- HfN in Fm-3m, free-standing 0.39 nm thick (111) film, 3 atomic layers, both faces Hf-terminated: PBEsol on rescaled r2SCAN geometries (remark: not checked against measurements) excess energy with respect to bulk at 0 K with metallic hafnium as the reference for surplus atoms 0.756 eV atom⁻¹, surface energy per nominal area at 0 K (excess atoms referenced to Hf metal) 2.09 J/m^2
- HfSi2 in No. 63, free-standing 3.16 nm thick (010) film, 21 atomic layers, Si termination top and bottom, bulk-truncated d_12(Si–Hf) = 2.10 Å: PBEsol on rescaled r2SCAN geometries (remark: not checked against measurements) energy ΔE above the bulk crystal at T = 0 K with diamond-phase Si as the reservoir for atoms in excess of stoichiometry 0.111 eV atom⁻¹, surface energy per nominal area at 0 K (excess atoms referenced to diamond-cubic Si) 1.75 J/m^2
- Pt2Si in No. 139, free-standing 0.92 nm diameter [110] nanowire, 24 atoms per unit cell, composition Pt16Si8: DFT-r2SCAN (remark: not checked against measurements) energy ΔE above the bulk crystalline phase (T = 0 K) 0.735 eV atom⁻¹, surface excess energy based on nominal area at 0 K 1.75 J/m^2
- Ru2Al3 in I4/mmm, free-standing 0.87 nm thick (110) film, 4 atomic layers: RPBE on rescaled r2SCAN geometries (remark: not checked against measurements) energy ΔE above the bulk crystalline phase (T = 0 K) 0.368 eV atom⁻¹, surface excess energy based on nominal area at 0 K 1.85 J/m^2
- W2N in I41/amd, free-standing 0.8 nm diameter [100] nanowire, 18 atoms per repeat, as W12N6: RPBE on rescaled r2SCAN geometries (remark: not checked against measurements; partly reconstructed from the ideal cut) energy ΔE above the bulk crystalline phase (T = 0 K) 0.739 eV atom⁻¹, surface excess energy based on nominal area at 0 K 1.93 J/m^2
- AlSc in No. 221, free-standing 1.86 nm thick (100) film, 11-layer slab, Al-terminated on both sides: DFT-r2SCAN (remark: not checked against measurements) excess energy with respect to bulk at 0 K with metallic aluminum as the reference for surplus atoms 0.158 eV atom⁻¹, surface energy per nominal area at 0 K (excess atoms referenced to Al metal) 1.22 J/m^2
- ZrAl3 in No. 139, free-standing 1.94 nm thick (001) film, D0_23 structure, 13-layer slab, both surfaces Al-terminated, cut plane 2.14 Å above the next mixed Al/Zr layer: PBEsol on rescaled r2SCAN geometries (remark: not checked against measurements) excess energy with respect to bulk at 0 K with metallic aluminum as the reference for surplus atoms 0.158 eV atom⁻¹, surface energy per nominal area at 0 K (excess atoms referenced to Al metal) 1.43 J/m^2
- AlIr in No. 221, free-standing 2 nm diameter [111] nanowire, 122 atoms per unit cell, composition Al61Ir61: DFT-r2SCAN (remark: not checked against measurements) energy ΔE above the bulk crystalline phase (T = 0 K) 0.386 eV atom⁻¹, surface excess energy based on nominal area at 0 K 2.31 J/m^2
- Al3Ni2 in No. 164, free-standing 0.66 nm diameter [2-1-10] nanowire, 10 atoms per unit cell, composition Al6Ni4: DFT-r2SCAN (remark: not checked against measurements) energy ΔE above the bulk crystalline phase (T = 0 K) 1.137 eV atom⁻¹, surface excess energy based on nominal area at 0 K 2.21 J/m^2
- TaC in No. 225, free-standing 0.76 nm diameter [100] nanowire, 18 atoms per unit cell, composition Ta9C9: RPBE on rescaled r2SCAN geometries (remark: not checked against measurements) energy ΔE above the bulk crystalline phase (T = 0 K) 0.688 eV atom⁻¹, surface excess energy based on nominal area at 0 K 1.84 J/m^2
- ZrSi2 in No. 63, free-standing 1.32 nm diameter [001] nanowire, 30 atoms per unit cell, composition Zr10Si20: PBEsol on rescaled r2SCAN geometries (remark: not checked against measurements) energy ΔE above the bulk crystalline phase (T = 0 K) 0.611 eV atom⁻¹, surface excess energy based on nominal area at 0 K 1.96 J/m^2
- Al2Au in No. 225, free-standing 0.35 nm thick (111) film, 3 atomic layers, Al termination top and bottom, bulk-truncated d_12(Al–Au) = 0.87 Å: RPBE on rescaled r2SCAN geometries (remark: not checked against measurements) energy ΔE above the bulk crystalline phase (T = 0 K) 0.488 eV atom⁻¹, surface excess energy based on nominal area at 0 K 0.73 J/m^2